Hf2WAl3 (R-3m, No. 166) (+1.5% uniaxial strain parallel to [0001]) was studied in r2SCAN, where its density of states within about 0.2 eV of the Fermi level equals 0.578 states/eV per atom, its energy relative to the unstrained cell equals 2.848 meV/atom and its uniaxial stress, positive in tension equals 3.515 GPa.